Task: estimate the r2SCAN+rVV10 result for the polar o-phase of HfO2 (space group Pca2_1) doped with Mo at 6.25% of cation sites and charge-balanced by vacancies on 3.12% of cation sites (stress-free, one quasi-random Hf29Mo2O64 cell) (remark: not checked against measurements).
Answer: one third of the trace of the optical dielectric tensor 4.95

Q: What does DFT (LDA) give for Hf0.5Zr0.5O2 in the tetragonal P42/nmc structure with Al replacing 12.5% of the cations, charge-balanced by vacancies on 3.12% of the O sites (stress-free, one quasi-random Hf14Zr14Al4O62 cell) (remark: not checked against measurements; the tetragonal cell is distorted, and is tetragonal only on average)?
A: The one third of the trace of the optical dielectric tensor is 5.10.

Q: What does hybrid DFT (HSE06) give for monoclinic (P21/c) Hf0.5Zr0.5O2 with W on 6.25% of the cation sites and compensating vacancies on 3.12% of the cation sites (stress-free, one quasi-random Zr15Hf14W2O64 cell) (remark: not checked against measurements)?
A: The one third of the trace of the optical dielectric tensor is 4.46.

Task: estimate the hybrid DFT (HSE06) result for P21/c monoclinic HfO2 with cation-site Y (6.25%) and anion-site F (3.12%) (stress-free, one quasi-random Hf30Y2O62F2 cell) (remark: not checked against measurements).
Answer: one third of the trace of the optical dielectric tensor 4.18

Task: estimate the DFT (r2SCAN) result for monoclinic HfO2, space group P21/c, doped with beryllium (9.38% of cation sites) and containing 4.69% compensating oxygen vacancies (stress-free, one quasi-random Hf29Be3O61 cell) (remark: not checked against measurements).
Answer: one third of the trace of the optical dielectric tensor 4.31

Task: estimate the r2SCAN+rVV10 result for monoclinic (P21/c) ZrO2 with Sn on 6.25% of the cation sites (stress-free, one quasi-random Zr30Sn2O64 cell) (remark: not checked against measurements).
Answer: one third of the trace of the optical dielectric tensor 4.87

Task: estimate the DFT-PBEsol result for monoclinic (P21/c) ZrO2 with Sc on 6.25% of the cation sites and Ta on 6.25% of the cation sites (stress-free, one quasi-random Zr28Sc2Ta2O64 cell) (remark: not checked against measurements).
Answer: one third of the trace of the optical dielectric tensor 5.34

Task: estimate the hybrid DFT (HSE06) result for polar orthorhombic Hf0.5Zr0.5O2 with C substituting for 6.25% of the cations (stress-free, one quasi-random Hf15Zr15C2O64 cell) (remark: not checked against measurements).
Answer: one third of the trace of the optical dielectric tensor 4.41

Q: What does DFT-PBEsol give for monoclinic Hf0.5Zr0.5O2, space group P21/c, doped with dysprosium (18.8% of cation sites) and containing 4.69% compensating oxygen vacancies (stress-free, one quasi-random Hf13Zr13Dy6O61 cell) (remark: not checked against measurements)?
A: The one third of the trace of the optical dielectric tensor is 4.90.

Task: estimate the DFT (r2SCAN) result for HfO2 in the tetragonal P42/nmc structure with Al replacing 6.25% of the cations, charge-balanced by vacancies on 1.56% of the O sites (clamped to the polar phase's (001) plane at -2% biaxial strain, in its own lowest orientation, one quasi-random Hf30Al2O63 cell) (remark: not checked against measurements; the tetragonal cell is distorted, and is tetragonal only on average).
Answer: one third of the trace of the optical dielectric tensor 4.60

Task: estimate the hybrid DFT (HSE06) result for tetragonal (P42/nmc) Hf0.5Zr0.5O2 with La on 6.25% of the cation sites and Ta on 6.25% of the cation sites (stress-free, one quasi-random Hf14Zr14La2Ta2O64 cell) (remark: not checked against measurements).
Answer: one third of the trace of the optical dielectric tensor 4.60

Q: What does r2SCAN+rVV10 give for polar orthorhombic (Pca21) ZrO2 with Mg on 3.12% of the cation sites and Ta on 6.25% of the cation sites (stress-free, one quasi-random Zr29Ta2MgO64 cell) (remark: not checked against measurements)?
A: The one third of the trace of the optical dielectric tensor is 5.06.

Task: estimate the DFT (LDA) result for HfO2 in the tetragonal P42/nmc structure with Er replacing 6.25% of the cations, charge-balanced by vacancies on 1.56% of the O sites (stress-free, one quasi-random Hf30Er2O63 cell) (remark: not checked against measurements).
Answer: one third of the trace of the optical dielectric tensor 5.17

Task: estimate the DFT (r2SCAN) result for tetragonal (P42/nmc) HfO2 with Ti on 6.25% of the cation sites (clamped to the polar phase's (111) plane at -1% biaxial strain, in its own lowest orientation, one quasi-random Hf30Ti2O64 cell) (remark: not checked against measurements; the tetragonal cell is distorted, and is tetragonal only on average).
Answer: one third of the trace of the optical dielectric tensor 4.77

Task: estimate the r2SCAN+rVV10 result for monoclinic (P21/c) ZrO2 with Ga on 3.12% of the cation sites and F on 1.56% of the anion sites (stress-free, one quasi-random Zr31GaO63F cell) (remark: not checked against measurements).
Answer: one third of the trace of the optical dielectric tensor 4.83

Task: estimate the DFT-PBEsol result for tetragonal (P42/nmc) ZrO2 with Er on 6.25% of the cation sites and compensating vacancies on 1.56% of the O sites (stress-free, one quasi-random Zr30Er2O63 cell) (remark: not checked against measurements).
Answer: one third of the trace of the optical dielectric tensor 5.51

Q: What does DFT (r2SCAN) give for N-substituted t-phase ZrO2 (space group P42/nmc), 3.12% of anion sites N, 1.56% of O sites vacant for charge compensation (clamped to the polar phase's (001) plane at 0% biaxial strain, in its own lowest orientation, Zr32O61N2 cell) (remark: not checked against measurements)?
A: The one third of the trace of the optical dielectric tensor is 5.15.

Q: What does DFT-PBEsol give for (Y, Ta) co-doped monoclinic ZrO2 (P21/c) with 6.25% Y and 6.25% Ta on the cation sites (stress-free, one quasi-random Zr28Y2Ta2O64 cell) (remark: not checked against measurements)?
A: The one third of the trace of the optical dielectric tensor is 5.29.

Q: What does r2SCAN+rVV10 give for Lu- and Ta-codoped o-HfO2 (Pca2₁), Lu at 3.12% and Ta at 3.12% of the cation sublattice (stress-free, one quasi-random Hf30LuTaO64 cell) (remark: not checked against measurements)?
A: The one third of the trace of the optical dielectric tensor is 4.75.

Task: estimate the DFT (r2SCAN) result for the P21/c monoclinic phase of HfO2 with Sn dopants occupying 25% of cation sites (stress-free, one quasi-random Hf24Sn8O64 cell) (remark: not checked against measurements).
Answer: one third of the trace of the optical dielectric tensor 4.48

Q: What does DFT-PBEsol give for polar orthorhombic (Pca21) ZrO2 with Ce on 6.25% of the cation sites (stress-free, one quasi-random Zr30Ce2O64 cell) (remark: not checked against measurements)?
A: The one third of the trace of the optical dielectric tensor is 5.68.

Task: estimate the r2SCAN+rVV10 result for zirconium-doped tetragonal-phase HfO2 (P42/nmc), doping level 25% of cation sites (stress-free, one quasi-random Hf24Zr8O64 cell) (remark: not checked against measurements).
Answer: one third of the trace of the optical dielectric tensor 4.85

Q: What does hybrid DFT (HSE06) give for tetragonal (P42/nmc) ZrO2 with Ge on 18.8% of the cation sites (stress-free, one quasi-random Zr26Ge6O64 cell) (remark: not checked against measurements; the tetragonal cell is distorted, and is tetragonal only on average)?
A: The one third of the trace of the optical dielectric tensor is 4.53.

Q: What does r2SCAN+rVV10 give for ZrO2 in the tetragonal P42/nmc structure with Gd replacing 6.25% of the cations, charge-balanced by vacancies on 1.56% of the O sites (clamped to the polar phase's (111) plane at -1% biaxial strain, in its own lowest orientation, one quasi-random Zr30Gd2O63 cell) (remark: not checked against measurements)?
A: The one third of the trace of the optical dielectric tensor is 5.05.

Task: estimate the r2SCAN+rVV10 result for P42/nmc tetragonal HfO2 containing 6.25% magnesium and 12.5% tantalum on the metal sites (stress-free, one quasi-random Hf26Ta4Mg2O64 cell) (remark: not checked against measurements; the tetragonal cell is distorted, and is tetragonal only on average).
Answer: one third of the trace of the optical dielectric tensor 4.78

Task: estimate the DFT-PBEsol result for ZrO2 in the tetragonal P42/nmc structure with Sc replacing 6.25% of the cations, charge-balanced by vacancies on 1.56% of the O sites (clamped to the polar phase's (111) plane at -1% biaxial strain, in its own lowest orientation, one quasi-random Zr30Sc2O63 cell) (remark: not checked against measurements).
Answer: one third of the trace of the optical dielectric tensor 5.54

Task: estimate the DFT-PBEsol result for tetragonal (P42/nmc) ZrO2 with Be on 3.12% of the cation sites and compensating vacancies on 1.56% of the O sites (clamped to the polar phase's (001) plane at 0% biaxial strain, in its own lowest orientation, one quasi-random Zr31BeO63 cell) (remark: not checked against measurements; the tetragonal cell is distorted, and is tetragonal only on average).
Answer: one third of the trace of the optical dielectric tensor 5.42

Q: What does DFT (LDA) give for tetragonal (P42/nmc) ZrO2 with Ge on 6.25% of the cation sites (clamped to the polar phase's (001) plane at -2% biaxial strain, in its own lowest orientation, one quasi-random Zr30Ge2O64 cell) (remark: not checked against measurements)?
A: The one third of the trace of the optical dielectric tensor is 5.52.

Task: estimate the DFT-PBEsol result for monoclinic ZrO2 (space group P21/c) with 12.5% Ce on the cation sublattice, the dopants stacked plane by plane in adjacent cation planes perpendicular to the c axis of the polar phase (stress-free, Zr28Ce4O64 cell) (remark: not checked against measurements).
Answer: one third of the trace of the optical dielectric tensor 5.57

Q: What does DFT-PBEsol give for Sc- and Ta-codoped o-HfO2 (Pca2₁), Sc at 6.25% and Ta at 6.25% of the cation sublattice (stress-free, one quasi-random Hf28Sc2Ta2O64 cell) (remark: not checked against measurements)?
A: The one third of the trace of the optical dielectric tensor is 5.21.

Q: What does hybrid DFT (HSE06) give for Al- and Nb-codoped o-HfO2 (Pca2₁), Al at 6.25% and Nb at 6.25% of the cation sublattice (stress-free, one quasi-random Hf28Al2Nb2O64 cell) (remark: not checked against measurements)?
A: The one third of the trace of the optical dielectric tensor is 4.44.

Task: estimate the DFT (r2SCAN) result for polar orthorhombic (Pca21) HfO2 with Al on 18.8% of the cation sites and compensating vacancies on 4.69% of the O sites (stress-free, one quasi-random Hf26Al6O61 cell) (remark: not checked against measurements; the polar phase is strongly distorted; the cell is held, and may deform if free).
Answer: one third of the trace of the optical dielectric tensor 4.38